Calculated properties

We ran r²SCAN + T-matrix and Boltzmann transport on La on the C site (LaC) in 4H-carborundum in P63mc, #186 (4H phase, La displaced from the C h site on relaxation, +3 charge state, 1×10²⁰ defects per cm³, without scattering by free carriers, isotropic average) (remark: this method missed its lab check on dopants that give free carriers; the defect's scattering is probably a little low) and found that its phonon thermal conductivity kph at 300 K for a Casimir length of 20 nm is 20.4 W/mK, its phonon thermal conductivity kph at 300 K for a Casimir length of 100 nm is 36.3 W/mK and its phonon thermal conductivity kph at 300 K for a Casimir length of 1000 nm is 50.9 W/mK.
We ran r²SCAN molecular dynamics on one impact of a neutral 25 eV F atom on clean Si(100)-p(2×2) with buckled dimers (incident perpendicular to a 0 K slab, targeted 0.1 Å from the uppermost Si atom, undeflected path passing 0.10 Å from a top Si atom and 1.82 Å from one 1.4 Å below the top) (remark: not checked against measurements; the pseudopotentials make the closest collision's repulsion too low; the slab is thin for this impact; one trajectory, not a mean) and found that its energy along the normal that the reflected F lacks to escape is 0.82 eV and its lateral kinetic energy of the reflected F (as it comes clear) is 0.28 eV.